Calculations on Hf2CCd [R3m] with MACE-MPA-0 (machine-learned potential) yield a VRH shear modulus G of 59.58 GPa, a modulus of elasticity (Hill average) of 151.4 GPa, a C11 of 220.7 GPa, a C12 of 88.16 GPa, a C13 of 54.24 GPa and a C33 of 171.2 GPa. With PET-OMat-S (machine-learned potential), we obtain for Ni2PdSn [P4/mmm] a VRH shear modulus G of 63.40 GPa, a modulus of elasticity (Hill average) of 167.8 GPa, a highest Gamma-point phonon wavenumber of the calculated cell of 244.4 cm⁻¹, a Poisson's ratio (Hill) of 0.323, an isotropic aggregate V_P of 4.916 km/s and a speed of sound (shear waves, polycrystal) of 2.513 km/s. With PET-MAD-S 1.6 (machine-learned potential), we obtain for Y2AsTe [R-3m] a VRH shear modulus G of 37.26 GPa, a modulus of elasticity (Hill average) of 92.55 GPa, a C11 of 108.7 GPa, a C12 of 29.45 GPa, a C13 of 41.26 GPa and a C33 of 96.49 GPa. With PET-MAD-S 1.6 (machine-learned potential), we obtain for Mg4ZrAg [P4/mmm] a VRH shear modulus G of 24.84 GPa, a modulus of elasticity (Hill average) of 64.17 GPa, a C11 of 81.22 GPa, a C12 of 42.52 GPa, a C13 of 47.89 GPa and a C33 of 48.59 GPa. Calculations on MgAl2Se4 [I-42m] with DFT-r2SCAN yield a VRH shear modulus G of 20.87 GPa, a modulus of elasticity (Hill average) of 53.61 GPa, a C11 of 63.75 GPa, a C12 of 46.98 GPa and a C13 of 26.15 GPa. Calculations on Ag3SeF [R3] with SevenNet-0 (machine-learned potential) yield a VRH shear modulus G of 7.61 GPa, a modulus of elasticity (Hill average) of 21.31 GPa, a C11 of 60.80 GPa, a C12 of 47.88 GPa, a C13 of 27.52 GPa and a C33 of 32.56 GPa. Calculations on NbIrSn [F-43m] with MACE-MPA-0 (machine-learned potential) yield a VRH shear modulus G of 60.47 GPa, a modulus of elasticity (Hill average) of 161.3 GPa, a C11 of 229.6 GPa, a C12 of 127.8 GPa, a C44 of 67.84 GPa and a Poisson's ratio (Hill) of 0.334. Calculations on Ta2Mn2IrRh3 [Fmmm] with PET-OMat-S (machine-learned potential) yield a VRH shear modulus G of 111.0 GPa, a modulus of elasticity (Hill average) of 279.0 GPa, a highest Gamma-point phonon wavenumber of the calculated cell of 254.8 cm⁻¹, an alloy formation enthalpy from the P4/mmm parent compounds TaMnIr2 and TaMnRh2 of -5.103 meV/atom, a Poisson's ratio (Hill) of 0.256 and an isotropic aggregate V_P of 4.954 km/s. With PET-OMat-S (machine-learned potential), we obtain for Cs2Na3LiSbAs [Pm] a VRH shear modulus G of 6.36 GPa, a modulus of elasticity (Hill average) of 16.28 GPa, a Poisson's ratio (Hill) of 0.280, an isotropic aggregate V_P of 2.583 km/s, a speed of sound (shear waves, polycrystal) of 1.427 km/s and a Debye temperature from elastic constants of 143.7 K. Calculations on Pb4SnSTe4 [R3m] with PET-OMAD-S (machine-learned potential) yield a VRH shear modulus G of 20.85 GPa, a modulus of elasticity (Hill average) of 53.73 GPa, a C11 of 70.35 GPa, a C12 of 21.52 GPa, a C13 of 36.09 GPa and a C33 of 53.40 GPa. With PET-OMAD-S (machine-learned potential), we obtain for CdHgSeTe [R3m] a VRH shear modulus G of 12.03 GPa, a modulus of elasticity (Hill average) of 33.14 GPa, a C11 of 68.02 GPa, a C12 of 37.51 GPa, a C13 of 31.10 GPa and a C33 of 69.74 GPa. With PET-OMAD-S (machine-learned potential), we obtain for half-Heusler ZrIrSb a VRH shear modulus G of 59.33 GPa, a modulus of elasticity (Hill average) of 159.7 GPa, a C11 of 238.6 GPa, a C12 of 139.1 GPa, a C44 of 66.71 GPa and a Poisson's ratio (Hill) of 0.345. Calculations on In4Al2PSb5 [P3m1] with PET-OMat-S (machine-learned potential) yield a VRH shear modulus G of 19.76 GPa, a modulus of elasticity (Hill average) of 51.24 GPa, a C11 of 67.67 GPa, a C12 of 31.78 GPa, a C13 of 23.25 GPa and a C33 of 86.41 GPa. With DFT-PBEsol, we obtain for BiMoN3 [Cmcm] a VRH shear modulus G of 26.50 GPa, a modulus of elasticity (Hill average) of 73.44 GPa, a Poisson's ratio (Hill) of 0.386, an isotropic aggregate V_P of 4.181 km/s, a speed of sound (shear waves, polycrystal) of 1.805 km/s and a Debye temperature from elastic constants of 250.9 K. Calculations on Ce3Ni2O6 [I4/mmm] with PET-OMat-S (machine-learned potential) yield a VRH shear modulus G of 51.01 GPa, a modulus of elasticity (Hill average) of 136.1 GPa, a C11 of 274.7 GPa, a C12 of 115.3 GPa, a C13 of 56.76 GPa and a C33 of 237.9 GPa. With DFT-PBEsol, we obtain for InAlGaP2Sb [Cm] a VRH shear modulus G of 32.54 GPa, a modulus of elasticity (Hill average) of 83.30 GPa, a highest Gamma-point phonon wavenumber of the calculated cell of 411.8 cm⁻¹, an alloy formation enthalpy from the Cm parent compounds InGa2P2Sb and InAl2P2Sb of 10.80 meV/atom, a Poisson's ratio (Hill) of 0.280 and a H_V (empirical estimate) of 4.914 GPa. Calculations on Cs3Rb3Au2Br4 [C2/m] with DFT-PBEsol yield a VRH shear modulus G of 5.71 GPa, a modulus of elasticity (Hill average) of 14.78 GPa, a highest Gamma-point phonon wavenumber of the calculated cell of 85.78 cm⁻¹, an alloy formation enthalpy from the Immm parent compounds Rb3AuBr2 and Cs3AuBr2 of 3.343 meV/atom, a Poisson's ratio (Hill) of 0.294 and an isotropic aggregate V_P of 2.111 km/s. With MACE-MPA-0 (machine-learned potential), we obtain for W3Mo6MnCr2 [Imm2] a VRH shear modulus G of 117.1 GPa, a modulus of elasticity (Hill average) of 311.5 GPa, a highest Gamma-point phonon wavenumber of the calculated cell of 262.3 cm⁻¹, an alloy formation enthalpy from the F-43m parent compounds WMo2Cr and WMo2Mn of -6.930 meV/atom, a Poisson's ratio (Hill) of 0.330 and an isotropic aggregate V_P of 6.199 km/s. Calculations on Ru5Ni [P-6m2] with PET-OMat-S (machine-learned potential) yield a VRH shear modulus G of 148.5 GPa, a modulus of elasticity (Hill average) of 377.3 GPa, a C11 of 488.5 GPa, a C12 of 165.9 GPa, a C13 of 159.2 GPa and a C33 of 516.5 GPa. With DFT-PBEsol, we obtain for hafnium silicon selenide [P4/nmm] a VRH shear modulus G of 84.85 GPa, a modulus of elasticity (Hill average) of 207.5 GPa, a C11 of 239.1 GPa, a C12 of 80.07 GPa, a C13 of 87.04 GPa and a C33 of 157.1 GPa. With DFT-PBEsol, we obtain for FrAuS [Cmcm] a VRH shear modulus G of 4.71 GPa, a modulus of elasticity (Hill average) of 12.75 GPa, a Poisson's ratio (Hill) of 0.353, an isotropic aggregate V_P of 1.772 km/s and a speed of sound (shear waves, polycrystal) of 0.844 km/s. Calculations on lithium silicofluoride [P-31m] with SevenNet-0 (machine-learned potential) yield a VRH shear modulus G of 40.20 GPa, a modulus of elasticity (Hill average) of 97.32 GPa, a C11 of 104.6 GPa, a C12 of 28.03 GPa, a C13 of 25.69 GPa and a C33 of 139.8 GPa. Calculations on Hg3ZnS2Te2 [Pmm2] with PET-MAD-S 1.6 (machine-learned potential) yield a VRH shear modulus G of 16.52 GPa, a modulus of elasticity (Hill average) of 44.54 GPa, a Poisson's ratio (Hill) of 0.348, an isotropic aggregate V_P of 3.153 km/s, a speed of sound (shear waves, polycrystal) of 1.523 km/s and a Debye temperature from elastic constants of 166.4 K. Calculations on SrNiSiN [P4/nmm] with SevenNet-0 (machine-learned potential) (remark: doubtful: it relaxed to a cell whose proportions differ from the given one's by over 8%) yield a VRH shear modulus G of 33.02 GPa, a modulus of elasticity (Hill average) of 88.98 GPa, a C11 of 130.9 GPa, a C12 of 71.65 GPa, a C13 of 83.61 GPa and a C33 of 138.1 GPa.